the gas-phase protolysis PtH2(CH3)Cp + H2 → PtH3Cp + CH4; ωB97X-D3(BJ); length of the reacting Pt–C bond in the first reactant 2.06 Å; Mayer bond order in reactant 1 of the Pt–C bond involved in the reaction 0.91; Hirshfeld charge of Pt in the first reactant 0.34 e; reacting H–H bond distance in reactant 2 0.76 Å; Mayer bond order of the reacting H–H bond in the second reactant 1.00
gas-phase protolysis Pt(MeCp)(CH3)F2 + HF → Pt(MeCp)F3 + CH4; ωB97X-D3(BJ); length of the reacting Pt–C bond in the first reactant 2.04 Å; Mayer bond order in reactant 1 of the Pt–C bond involved in the reaction 0.91; Hirshfeld charge of Pt in the first reactant 0.59 e; length of the reacting H–F bond in the second reactant 0.93 Å; BO_Mayer(H–F) of the reacting bond in reactant 2 0.97